First-principles data

compound & space group & system & experiment & theory & remark & result \\
\hline
CsNiAlF6 & Imma & - & - & r2SCAN & - & net magnetization 0.00 μB per atom \\
hcp Ti & - & -0.8% (0001) biaxial strain & - & SevenNet-0 (machine-learned potential) & - & lowest zone-centre optic mode frequency (negative when imaginary) 58.79 cm⁻¹ \\
Mn3Fe3Sn2 & P4mm & - & - & PBEsol & - & density 8.887 g/cm^3; mean distance to the closest neighbouring atom 2.635 Å; cell parameter a 3.773 Å; c-axis lattice parameter 7.480 Å; avg. NN distance at the Fe site (12 neighbors) 2.651 Å \\
Hg3Ni3B4O12 & R3 & - & - & PBE+U & - & largest local spin magnetic moment μ_spin 1.810 μ_B \\
kesterite Cu2ZnSnSe4 & I-4 & -0.75% biaxial strain in the (001) plane & - & r2SCAN & - & strain along the (001) plane normal 0.915 % \\
InGaAl2Sb4 & P3m1 & P3m1 order with 30% unlike pairs & - & PBEsol & - & density 4.949 g/cm^3; mean distance to the closest neighbouring atom 2.685 Å; cell parameter a 4.404 Å; c-axis lattice parameter 28.99 Å \\
skutterudite CoSb3 & - & - & shear modulus = 60 GPa (skutterudite, 298 K, 99% dense), Young's modulus = 148 GPa (skutterudite, 298 K, 99% dense), Poisson's ratio = 0.2 (skutterudite, 298 K, 99% dense) & PET-OMAD-S (machine-learned potential) & - & Voigt–Reuss–Hill shear modulus 59.12 GPa; VRH-averaged elastic modulus E 144.8 GPa; C11 194.4 GPa; C12 34.46 GPa; C44 48.21 GPa; Hill-averaged Poisson ratio 0.225 \\
Mg2TiGeO6 & R3 & -0.8% (0001) biaxial strain & - & PBE & - & calculated min. direct gap 3.251 eV \\
Ba2ZrTiO6 & Pmm2 & - & - & PBEsol & - & maximum first-shell bond length around titanium 2.057 Å \\
GeSb2SeTe3 & - & free-standing 2D crystal, biaxially strained in plane by +1% & - & optB88-vdW & doubtful & E_vac − E_VBM 4.87 eV \\
NaLaZr2O6 & I-42m & - & - & PBEsol & - & calculated bandgap 3.72 eV \\
CsPbCl3 & Pm-3m & lattice parameters set to CsPbBr3 values & unstrained CsPbCl3 (cubic perovskite, Pm-3m): shear modulus = 5.67 GPa (single crystal, 323 K, isotropic Hill average from single-crystal elastic constants, ultrasonic pulse) & PBE & - & Voigt–Reuss–Hill shear modulus 6.92 GPa; VRH-averaged elastic modulus E 17.08 GPa; C11 24.44 GPa; C12 3.82 GPa; C44 5.28 GPa \\
Y2ScAlN4 & P2/m & - & - & PET-OMAD-S+D3(BJ) (machine-learned potential) & - & volume per atom 11.8 A^3/atom \\
In3GaS4 & - & free-standing 2D crystal & - & PBE & - & calculated min. direct gap 1.805 eV \\
Ag2HfWS6 & R3 & - & - & PW91 & doubtful: it includes the strain energy of another functional's geometry & formation energy -0.54 eV/atom \\
TaVCrC & P-3m1 & at 3 GPa & - & PET-OMat-S (machine-learned potential) & - & volume per atom 12.5 A^3/atom \\